Relaxed structures from a DFT study of MoF6 adsorbed on bare hexagonal La2O3(0001)

They can include metastable forms and reference structures, such as a clean host or a free molecule. Learned potentials proposed many of the starting structures, and made any amorphous part.

A slab (F6La36MoO54), relaxed in r2SCAN+rVV10 with the first 45 atoms held:
97
Lattice="11.7859 0 0 -5.893 10.2069 0 0 0 31" pbc="T T F"
O 1.963 1.134 5
O 5.891 1.134 5
O 9.82 1.134 5
O -0.001 4.536 5
O 3.927 4.536 5
O 7.856 4.536 5
O -1.966 7.938 5
O 1.963 7.938 5
O 5.891 7.938 5
La -0.001 2.267 5.603
La 3.928 2.267 5.603
La 7.856 2.267 5.603
La -1.965 5.67 5.603
La 1.963 5.67 5.603
La 5.892 5.67 5.603
La -3.93 9.072 5.603
La -0.001 9.072 5.603
La 3.928 9.072 5.603
O 3.926 0 7.106
O 7.855 0 7.106
O 11.784 0 7.106
O 1.962 3.402 7.106
O 5.891 3.402 7.106
O 9.819 3.402 7.106
O -0.002 6.805 7.106
O 3.926 6.805 7.106
O 7.855 6.805 7.106
La 1.96 1.131 8.585
La 5.888 1.131 8.585
La 9.817 1.131 8.585
La -0.005 4.533 8.585
La 3.924 4.533 8.585
La 7.853 4.533 8.585
La -1.969 7.936 8.585
La 1.96 7.936 8.585
La 5.888 7.936 8.585
O -0.004 2.265 9.241
O 3.924 2.265 9.241
O 7.853 2.265 9.241
O -1.968 5.668 9.241
O 1.96 5.668 9.241
O 5.889 5.668 9.241
O -3.933 9.07 9.241
O -0.004 9.07 9.241
O 3.924 9.07 9.241
O 9.823 1.153 11.017
O 0.021 4.514 11.009
O 3.927 4.532 11.036
O 7.829 4.532 11.003
O 1.925 7.926 11.037
O 5.916 7.911 11.024
O -1.962 7.955 11.02
O 1.961 1.139 11.054
O 5.879 1.133 11.052
La -0.025 2.266 11.69
La 3.924 2.272 11.669
La 7.872 2.277 11.683
La -1.962 5.653 11.69
La 1.958 5.671 11.678
La 5.892 5.667 11.676
La -3.939 9.068 11.676
La -0.007 9.073 11.681
La 3.928 9.07 11.71
O 7.921 0.003 13.135
O -2.003 3.493 13.148
O 3.915 6.865 13.139
O 5.838 10.122 13.111
O 5.916 3.435 13.164
O 1.954 3.456 13.172
O -3.762 6.708 13.237
O -0.132 6.673 13.236
O -1.993 10.165 13.159
La 1.989 1.127 14.606
La 5.887 1.155 14.611
La 3.943 4.529 14.63
La 9.789 1.148 14.71
La 0.163 4.471 14.683
La 7.753 4.512 14.684
La 1.959 7.936 14.727
La 5.863 7.965 14.725
La -1.99 8.051 14.655
O 0.034 2.2 15.1
O 0.01 9.133 15.144
O 7.806 2.247 15.214
O 3.93 2.267 15.208
O 2.048 5.668 15.234
O 5.839 5.685 15.203
O -3.959 9.123 15.191
O 3.905 9.083 15.325
F -1.938 4.335 15.981
F -3.123 6.367 16.175
O -0.608 6.516 16.266
Mo -1.545 5.78 17.532
F -0.254 4.371 17.591
F -2.222 7.421 18.11
F 8.796 4.785 18.172
F -0.691 6.027 19.148

A slab (F6La36MoO54), relaxed in r2SCAN+rVV10 with the first 45 atoms held:
97
Lattice="11.7859 0 0 -5.893 10.2069 0 0 0 31" pbc="T T F"
O 1.963 1.134 5
O 5.891 1.134 5
O 9.82 1.134 5
O -0.001 4.536 5
O 3.927 4.536 5
O 7.856 4.536 5
O -1.966 7.938 5
O 1.963 7.938 5
O 5.891 7.938 5
La -0.001 2.267 5.603
La 3.928 2.267 5.603
La 7.856 2.267 5.603
La -1.965 5.67 5.603
La 1.963 5.67 5.603
La 5.892 5.67 5.603
La -3.93 9.072 5.603
La -0.001 9.072 5.603
La 3.928 9.072 5.603
O 3.926 0 7.106
O 7.855 0 7.106
O 11.784 0 7.106
O 1.962 3.402 7.106
O 5.891 3.402 7.106
O 9.819 3.402 7.106
O -0.002 6.805 7.106
O 3.926 6.805 7.106
O 7.855 6.805 7.106
La 1.96 1.131 8.585
La 5.888 1.131 8.585
La 9.817 1.131 8.585
La -0.005 4.533 8.585
La 3.924 4.533 8.585
La 7.853 4.533 8.585
La -1.969 7.936 8.585
La 1.96 7.936 8.585
La 5.888 7.936 8.585
O -0.004 2.265 9.241
O 3.924 2.265 9.241
O 7.853 2.265 9.241
O -1.968 5.668 9.241
O 1.96 5.668 9.241
O 5.889 5.668 9.241
O -3.933 9.07 9.241
O -0.004 9.07 9.241
O 3.924 9.07 9.241
O 3.955 4.546 10.983
O 7.822 4.546 10.983
O 5.888 7.908 10.987
O 1.933 1.145 11.056
O 5.889 1.102 11.059
O 9.844 1.145 11.055
O -0.004 4.506 11.057
O -1.942 7.952 11.059
O 1.933 7.952 11.06
La -0.004 2.267 11.698
La 3.92 2.3 11.691
La 7.857 2.3 11.69
La -2.007 5.646 11.682
La 1.998 5.645 11.682
La 5.889 5.671 11.705
La -3.965 9.053 11.689
La -0.005 9.074 11.671
La 3.956 9.053 11.688
O 3.812 0.057 13.232
O 7.967 0.058 13.234
O 5.889 3.359 13.172
O 2.197 3.542 13.153
O 9.581 3.542 13.155
O -0.006 6.673 13.237
O -3.902 6.812 13.154
O 3.894 6.813 13.154
O 5.889 9.947 13.172
F -0.004 2.299 14.259
La -1.98 7.926 14.641
La 1.972 7.926 14.64
La 2.089 1.03 14.716
La 9.687 1.031 14.716
La 5.889 1.15 14.656
La 3.898 4.515 14.731
La 7.879 4.515 14.73
La -0.005 4.724 14.683
La 5.888 7.97 14.748
O -0.004 9.072 15.146
O 5.888 5.669 15.228
O 3.951 2.224 15.34
O 7.826 2.224 15.341
O -1.955 5.715 15.338
O 1.946 5.715 15.337
O -3.871 9.037 15.328
O 3.863 9.038 15.329
F -0.003 0.784 16.409
F -1.272 2.996 16.593
F 1.264 2.998 16.591
Mo -0.003 2.265 17.855
F 1.364 1.296 18.598
F 10.42 1.293 18.601
O -0.003 3.595 18.856
